At the PET-OMAD-S (machine-learned potential) level, Sr2Cu2Ga (Immm) shows a G_Hill of 16.29 GPa, a Young's modulus (Voigt–Reuss–Hill average) of 41.78 GPa, a Hill-averaged Poisson ratio of 0.283, a longitudinal wave velocity of the polycrystalline aggregate of 3.189 km/s, a v_t (polycrystal) of 1.755 km/s and a Debye temperature derived from elastic moduli of 203.7 K.
According to HSE06 hybrid DFT, Zn4Cd3Se7 (R3m) (-1% biaxial strain in the (0001) plane) has a lowest q = 0 optical phonon frequency ν_opt (minus sign if imaginary) of 22.30 cm-1.